First-principles data

TbCuO2 (P63/mmc), temperature: 1200 by PET-OMat corrected by r2SCAN, by classical dynamics -> mean linear thermal expansion coefficient from 300 to 1200 K by molecular dynamics with a DFT-corrected potential 5.4 ppm/K